Computed values

With r2SCAN+rVV10, we obtain for the reaction [C5H5N]H* + Hf(NMe2)4 → [C5H5N]Hf(NMe2)3* + HNMe2 (Hf(NMe2)4 = tetrakis(dimethylamido)hafnium) at a full inhibitor layer of pyridine (bound by pyridine + H* → C5H6N*; 1.4 per nm²) on a-TiO2 (4.1 OH/nm²) (1.46 nm² of surface per supercell) (remark: one patch of a glass that a learned potential made; the reference layer relaxed to a lower form) a Bader charge of the reacting H atom at the transition state of 0.43 e and a Bader charge of the reacting Hf atom at the transition state of 2.49 e.
With r2SCAN+rVV10, we obtain for the reaction O-H* + Hf(NMe2)4 → O-Hf(NMe2)3* + HNMe2 (first ligand exchange) on hydroxylated m-ZrO2(-111) with 4.5 bridging OH groups per nm² (slab model with a 1.33 nm² lateral cell) a Bader charge of the reacting H atom at the transition state of 0.56 e, a Bader charge of the reacting Hf atom at the transition state of 2.60 e and a Bader charge of the reacting N atom at the transition state of -1.21 e.